## LiAgCd₂Ga₂S₆ (space group #7), (110) slab
r2SCAN results
surface energy: 0.47 J/m²

## Ti₂VSnC₂Sb (space group #156), (0001) slab
r2SCAN results
surface energy: 0.07 J/m²

## Ga₂Ge₂O₇ (space group #2), (010) slab
r2SCAN results
surface energy: 1.04 J/m²

## Ba₃Ta₄O₁₂ (barium tantalum oxide) (space group #229), (310) slab
r2SCAN results
surface energy: 1.29 J/m²

## InAlF₄ (indium aluminum fluoride) (space group #9), (100) slab
r2SCAN results
remark: may be polar
surface energy: 1.65 J/m²

## cubic titanium(IV) carbide, (100) slab
r2SCAN results
surface energy: 1.78 J/m²
experiment: TiC (Fm-3m): mean surface energy = 1.19 J/m² (face)

## germanium(II) iodide (space group #176), (12-30) slab
r2SCAN+rVV10 results
surface energy: 0.16 J/m²

## Cu₂₇Se₁₆ (copper selenide) (space group #3), (101) slab
r2SCAN results
remark: perhaps lowered by a distortion
surface energy: 0.32 J/m²

## HgXe35 (space group P-6m2), (10-12) surface
r2SCAN+rVV10 results
surface energy: 0.07 J/m²

## Rb₇TlCrMo₇Sb₈O₄₈ (space group #8), (111) slab, spin polarisation off
r2SCAN results
remark: may be polar
surface energy: 0.76 J/m²

## Nb₅Ge₃ (niobium germanide) (space group #140), (001) slab
r2SCAN results
surface energy: 1.96 J/m²

## BeZnGe₂As₄ (space group #112), (102) slab
r2SCAN results
surface energy: 0.84 J/m²

## CuZn₂GaTe₄ (copper zinc gallium telluride) (space group #82), (110) slab
r2SCAN results
surface energy: 0.45 J/m²

## Au3TaTe4 (space group P-43m), (100) surface
r2SCAN+rVV10 results
surface energy: 0.44 J/m²

## ZnSiS₃ (space group #12), (11-1) slab
r2SCAN results
surface energy: 0.19 J/m²

## YCoGeO₅ (space group #55), (100) slab, spin polarisation off
r2SCAN results
surface energy: 1.87 J/m²

## NaTbS₂ (sodium terbium sulfide) (space group #166), (10-14) slab
r2SCAN results
surface energy: 0.51 J/m²

## Cu-Al-Sn compound Cu₂₄Al₇Sn (space group #221), (110) slab
r2SCAN results
surface energy: 1.65 J/m²

## Mg4NiV3P16O48 (space group P-1), (-111) surface
r2SCAN+U results
surface energy: 0.86 J/m²

## Y₂OsI₂ (yttrium osmium iodide) (space group #166), (0001) slab
r2SCAN+rVV10 results
surface energy: 0.12 J/m²

## Sb₃TeSe₃ (space group #217), (110) slab
r2SCAN+rVV10 results
surface energy: 0.20 J/m²

## PmCdF5 (space group P-1), (112) surface
r2SCAN+rVV10 results
surface energy: 0.82 J/m²

## Al2TaS6 (space group P-31m), (0001) surface
r2SCAN+D4 results
surface energy: 0.15 J/m²

## NaSrAs (sodium strontium arsenide) (space group #189), (20-21) slab
r2SCAN results
surface energy: 0.71 J/m²

## La2Th2Ge3 (space group I213), (211) surface
r2SCAN results
surface energy: 1.11 J/m²

## ThGe (thorium germanide) (space group #194), (10-11) slab
r2SCAN results
surface energy: 1.77 J/m²

## Ni-Pd-Ga compound Ni₂PdGa₃ (space group #65), (010) slab, spin polarisation off
r2SCAN results
surface energy: 1.32 J/m²

## CsGe (space group P-43n), (110) surface
r2SCAN results
surface energy: 0.25 J/m²

## Nb₃WB₄ (niobium tungsten boride) (space group #38), (001) slab
r2SCAN results
surface energy: 3.50 J/m²

## ilmenite-type calcium metaplumbate, (10-14) slab
r2SCAN results
surface energy: 0.99 J/m²

## Y-Ni-Ir compound Y₃Ni₃Ir (space group #148), (11-20) slab, spin polarisation off
r2SCAN results
surface energy: 1.15 J/m²

## Ir₇As₅Te₂Se₉ (space group #1), (011) slab
r2SCAN+rVV10 results
remark: may be polar
surface energy: 1.26 J/m²